First-principles data

formula  case  functional  remark  result
a (101) superlattice of rutile TiO2 and SnO2  2 and 1 cation planes in turn, stress-free, space group P21/c, the ideal rutile cell's axes, single domain at 0 K and fixed strain  r²SCAN+rVV10 with PBEsol's Born charges and ε∞  this method missed its lab check; the rutile cell can't hold a distortion that may lower it; undoped rutile TiO2 comes out much too soft  Tr(ε_static)/3 40.7; zero-frequency relative permittivity along the layer normal 30.7; εs along a 37.6; static dielectric constant along b 51.8; static εr along c 32.7
polar o-HfO2 with 6.25% of the cations replaced by Ba and 3.12% of the O sites left vacant as compensation  σ = 0, single SQS configuration, Hf30Ba2O62  r²SCAN+rVV10  -  mean static k value at fixed strain 21.6; low-frequency dielectric constant along [100], the long axis, at constant strain 19.9; constant-strain static dielectric constant, b-axis component 21.7; clamped static relative permittivity along the polar axis c 23.2
Sc:HfO2, monoclinic P21/c, with Sc on 6.25% of cation sites, compensating V_O on 1.56% and uncompensated V_O on 3.12% of O sites  σ = 0, single SQS configuration, Hf30Sc2O61  PBEsol  not checked against measurements  mean static k value at fixed strain 18.4; mean electronic dielectric constant 5.39; lowest principal clamped static permittivity ε^S 15.5; intermediate principal static κ at fixed strain 19.0; highest principal component of the static clamped-strain permittivity 20.8
Ca:Hf0.5Zr0.5O2, monoclinic P21/c, with Ca on 3.12% of cation sites, compensating V_O on 1.56% and uncompensated V_O on 3.12% of O sites  σ = 0, single SQS configuration, Zr16Hf15CaO61  LDA  not checked against measurements; the gap is narrow, which makes responses unsure  mean static k value at fixed strain 24.7; mean electronic dielectric constant 6.27; lowest principal clamped static permittivity ε^S 17.5; intermediate principal static κ at fixed strain 21.0; highest principal component of the static clamped-strain permittivity 35.4
monoclinic HfO2 (P21/c) alloyed with Si and Ti at 3.12% and 3.12% of the metal sites, respectively  σ = 0, single SQS configuration, Hf30SiTiO64  LDA  -  mean static k value at fixed strain 18.2; lowest principal clamped static permittivity ε^S 15.0; intermediate principal static κ at fixed strain 18.5; highest principal component of the static clamped-strain permittivity 21.1
dual cation-doped m-ZrO2 (P21/c) with Al on 3.12% and Sc on 3.12% of cation sites and charge-compensating vacancies on 1.56% of O sites  σ = 0, single SQS configuration, Zr30AlScO63  HSE06  -  mean static k value at fixed strain 19.2; lowest principal clamped static permittivity ε^S 16.6; intermediate principal static κ at fixed strain 20.0; highest principal component of the static clamped-strain permittivity 20.9
tetragonal P42/nmc Hf0.5Zr0.5O2 with Zn substituting 3.12% of the cation sites and charge-compensating vacancies on 1.56% of the O sites  εxx = εyy = -2% referred to the polar phase's (001) plane, this phase's own lowest-energy orientation, one SQS realization, Zr16Hf15ZnO63  r²SCAN+rVV10  this method missed its lab check; functionals disagree widely  mean static k value at fixed strain 49.4; mechanically clamped static dielectric constant in the film's thickness direction, with the fourfold axis in that direction 18.7; lowest principal clamped static permittivity ε^S 18.6; intermediate principal static κ at fixed strain 53.2; highest principal component of the static clamped-strain permittivity 76.3
tetragonal P42/nmc ZrO2 with Yb substituting 18.8% of the cation sites and charge-compensating vacancies on 4.69% of the O sites  σ = 0, single SQS configuration, Zr26Yb6O61  r2SCAN  the same calculation in r2SCAN+rVV10 missed its lab check; the tetragonal cell is distorted, and is tetragonal only on average; nearer to cubic than to tetragonal  mean static k value at fixed strain 30.4; lowest principal clamped static permittivity ε^S 28.1; intermediate principal static κ at fixed strain 30.0; highest principal component of the static clamped-strain permittivity 33.1
t-ZrO2 (space group P42/nmc) with uncompensated vacancies on 3.12% of the O sublattice  clamping: polar-phase (111) plane at -2% biaxial strain, orientation: lowest in energy for this phase, cell: Zr32O62  r²SCAN+rVV10  this method missed its lab check  mean static k value at fixed strain 35.5; static relative permittivity perpendicular to the film plane, strain held fixed, 4-fold axis inclined about 55° to the normal 36.5; lowest principal clamped static permittivity ε^S 18.0; intermediate principal static κ at fixed strain 40.3; highest principal component of the static clamped-strain permittivity 48.2
monoclinic P21/c ZrO2 with 3.12% cation-site Sr doping and 1.56% of O sites vacant for charge compensation  σ = 0, single SQS configuration, Zr31SrO63  r2SCAN  -  mean static k value at fixed strain 20.3; lowest principal clamped static permittivity ε^S 16.9; intermediate principal static κ at fixed strain 21.4; highest principal component of the static clamped-strain permittivity 22.6
polar o-phase (Pca21) HfO2 containing uncompensated O vacancies at a site concentration of 1.56%  (111) film, ε_biaxial = 0%, Hf32O63 per cell  r²SCAN+rVV10  not checked against measurements  mean static k value at fixed strain 21.0; static dielectric constant normal to the film at fixed strain 21.1; mean electronic dielectric constant 4.90; low-frequency dielectric constant along [100], the long axis, at constant strain 18.8; constant-strain static dielectric constant, b-axis component 22.8; clamped static relative permittivity along the polar axis c 21.4
polar orthorhombic (Pca21) HfO2 with Lu on 12.5% of the cation sites and Nb on 12.5% of the cation sites  stress-free, one quasi-random Hf24Lu4Nb4O64 cell  r2SCAN  -  mean static k value at fixed strain 23.9; low-frequency dielectric constant along [100], the long axis, at constant strain 21.0; constant-strain static dielectric constant, b-axis component 26.2; clamped static relative permittivity along the polar axis c 24.5